Simulation summary

Zr2CN (P4/mmm), -1.2% biaxial strain in the (001) plane; GGA-PBE; unit-cell parameter a 3.252 angstrom; c-axis lattice parameter 4.675 angstrom; crystal density 7.001 g/cc; nearest-neighbor distance averaged over all atoms 2.300 angstrom; shortest N–X distance (X in the first shell) 2.300 angstrom; longest center-to-vertex distance in the N coordination polyhedron 2.338 angstrom
orthorhombic Mo2RuCoSi2 (Pmmm), -1.2% biaxial strain in the (001) plane; GGA-PBE; unit-cell parameter a 3.796 angstrom; cell parameter along the b axis 4.071 angstrom; c-axis lattice parameter 5.931 angstrom; crystal density 7.393 g/cc; nearest-neighbor distance averaged over all atoms 2.418 angstrom; shortest Si–X distance (X in the first shell) 2.376 angstrom
CsRbMn2F8 (P4/nmm); PBE+U; unit-cell parameter a 7.986 angstrom; c-axis lattice parameter 6.266 angstrom
WSeTe (P63mc); PBE+D3(BJ); unit-cell parameter a 3.387 angstrom; c-axis lattice parameter 13.24 angstrom; crystal density 9.858 g/cc; nearest-neighbor distance averaged over all atoms 2.603 angstrom; shortest Se–X distance (X in the first shell) 2.545 angstrom; longest center-to-vertex distance in the Se coordination polyhedron 2.545 angstrom